Simulation summary

[DFT (PBEsol)] Be6Hg2MgZn3Te12 in Cm: volume = 26.3 Å³ per atom
[DFT (r2SCAN)] CrSbSe3 in Pnma, Zn substituting for Cr, 1 in 8: net spin moment of the cell = 20 μB, largest spin moment on one atom = 3.052 μB
[hybrid DFT (HSE06)] GaNi5Se2 in I4/mmm, atomically thin sheet, 1 layer: computed band gap = 0.00 eV
[DFT (r2SCAN)] As5In8N3 in I-4m2, neutral N vacancy (site 1 of 2), 32-atom cell: mean outward shift of the defect site's first shell of neighbours = 0.086 Å, largest shift of a host atom = 0.167 Å
[DFT (PBEsol)] Mo2AsS2 in P21/m: bulk modulus = 117 GPa
[DFT (r2SCAN)] Ga3NP2 in Imm2: computed band gap = 0.69 eV
[hybrid DFT (HSE06)] GdCuS2 in P21/c, (110) surface, 9.3 Å film: electron affinity = 2.97 eV
[optB88-vdW] (001)-oriented AlZr4 surface in I4/m, 8.5 Å film: work function = 3.18 eV
[HSE06+D3(BJ)] Bi2Sb4Se3Te6 in P1, S substituting for Se (next to 1 Bi and 5 Sb), 1 in 6 (remark: doubtful: it includes the strain energy of another functional's geometry): substitution energy = -0.01 eV
[DD-r2SCANH] Ag3F7Pt in Cm: computed widest gap near the Fermi level = 4.137 eV, computed gap between filled and empty levels = 4.137 eV
[hybrid DFT (HSE06)] Al3Ir2RhZr3 in P31m, neutral Al vacancy, 27-atom cell: density of states within about 0.4 eV of the Fermi level = 0.447 states/eV per atom
[DFT (PBEsol)] LaPd6Sc in P4/mmm, substitutional Au on the Pd site (next to 8 Pd and 4 Sc), 1 in 24 (remark: doubtful): substitution energy = -0.30 eV
[PET-MAD-S 1.6 (machine-learned potential)] (10-10)-oriented Ag3Pd surface in P6_3/mmc, 9.8 Å film: surface energy = 1.05 J/m²
[DFT (r2SCAN)] Bi3In4SbSn4 in P3m1: volume = 30.5 Å³ per atom
[hybrid DFT (HSE06)] SbSc5Te5 in P-1, neutral Te vacancy (site 2 of 3), 33-atom cell, from the pure elements (remark: doubtful: it includes the strain energy of another functional's geometry): formation energy = 3.88 eV
[hybrid DFT (HSE06)] NPtScTi2 in I4/mcm, neutral Pt vacancy, 30-atom cell: density of states within about 0.4 eV of the Fermi level = 0.322 states/eV per atom
[SCAN+rVV10] ZrNiCuSi2 in I-4m2: density of states within about 0.2 eV of the Fermi level = 0.260 states/eV per atom
[SG4] BiKSTe in R3m: electron effective mass = 0.16 electron masses
[hybrid DFT (HSE06)] HfTiTa2Ge2 in I4mm, (100) surface, 5.7 Å film: density of states within about 0.2 eV of the Fermi level = 0.830 states/eV per atom
[DFT (PBEsol)] Cl3Pu in P6_3/m, neutral Pu vacancy, 24-atom cell: mean outward shift of the defect site's first shell of neighbours = 0.104 Å, largest shift of a host atom = 0.199 Å
[hybrid DFT (HSE06)] MgTi4InC2 in P-6m2, Pb substituting for Mg, 1 in 4 (remark: doubtful: it includes the strain energy of another functional's geometry): substitution energy = -1.41 eV
[BEEF-vdW] B4PAs2Sb in R3m, Si substituting for B (next to 4 As), 1 in 16: computed widest gap near the Fermi level = 0.494 eV, computed gap between filled and empty levels = 0.000 eV
[PBEsol+DMFT] CoFeMnV in F-43m: largest lasting moment of a d shell in the paramagnet = 2.090 μB, largest instantaneous moment of a d shell = 2.782 μB
[HISS] Mg6Pd2Zn in P-3m1: density of states within about 0.2 eV of the Fermi level = 0.222 states/eV per atom
[BEEF-vdW] 4H-NbSe2 in P-6m2, substitutional Zr on the Nb site (site 3 of 3), 1 in 12: density of states within about 0.4 eV of the Fermi level = 0.734 states/eV per atom
[hybrid DFT (HSE06)] (110)-oriented AuMg2Rh surface in Fm-3m, 6.7 Å film (remark: doubtful: it includes the strain energy of another functional's geometry): surface energy = 1.21 J/m²
[DFT (r2SCAN)] GeSi8C in Cm, neutral Ge-on-Si antisite (site 3 of 8), 60-atom cell, from the pure elements: formation energy = 0.07 eV
[hybrid DFT (HSE06)] Sc6Sb5Se in C2/m, (010) surface, 18.3 Å film: work function = 4.09 eV
[rVV10] Mo2Te8TiW in P1 (remark: doubtful: it relaxed to a cell whose proportions differ from the given one's by over 8%): density of states within about 0.4 eV of the Fermi level = 0.496 states/eV per atom
[hybrid DFT (HSE06)] Ag9LaZn3 in P-1, substitutional Mg on the Ag site (10-fold site), 1 in 18: density of states within about 0.4 eV of the Fermi level = 0.351 states/eV per atom
[DFT (r2SCAN)] YbPb3, (111) film, about 8 Å thick, with Sn for the outermost Pb: density of states within about 0.2 eV of the Fermi level = 0.785 states/eV per atom
[DFT (PBEsol)] Ta3V2C5 in I4/mmm, (110) surface, 4.3 Å film: work function = 3.56 eV